First-principles data

| Formula | System | Theory | Remark | log10 of the equilibrium fractional coverage by the intact molecule at 250 °C, ignoring reactions |
|---|---|---|---|---|
| Ru (0001), bare | tricarbonyl(2,3-dimethylbutadiene)ruthenium adsorbed on a full inhibitor layer of ethanol (bound by EtOH → C2H5O* + ½ H2; 5.7 per nm²), less one molecule per cell,, supercell area 1.57 nm², p_gas = 10 Pa | transition-state theory on r²SCAN+rVV10 | not checked against measurements; it binds more strongly between the inhibitors; with estimated vibrations | -11.1 |